DFT results

ordered Ga0.5Al0.5As (P-4m2, No. 115), under biaxial strain of -1.5% in the (001) plane
functional: PBEsol
lowest q = 0 optical phonon frequency ν_opt (minus sign if imaginary): 68.04 cm^-1